r2SCAN+SOC gives a neutral niobium-on-aluminum antisite (site 6 of 6) in monoclinic ordered Ta0.25Nb0.75Al3 (P2/m) (32-atom cell, from the pure elements) (remark: doubtful: it includes the strain energy of another functional's geometry) a ΔE_f of 1.32 eV.
DD-RSH-CAM gives a tellurium atom occupying a niobium lattice site in fergusonite NbYO4 (C2/c) (1 in 8) (remark: doubtful) a computed largest energy gap near the Fermi level of 2.764 eV. As measured, undoped NbYO4 (C2/c) has an optical gap of 4.4 eV (luminescence excitation spectrum).
DFT (r2SCAN) gives a (11-20) surface slab of BiGa4In (about 7 Å thick, with Ge for the outermost Ga) (remark: doubtful) a work function of 4.06 eV.
DFT (r2SCAN) gives tetragonal Ru2WTi3(110) (P4/mmm) (4.3 Å film) a mean nearest-neighbour distance of 2.511 Å, a film thickness (nucleus to nucleus) of 2.320 Å and a smallest interatomic separation of 2.493 Å.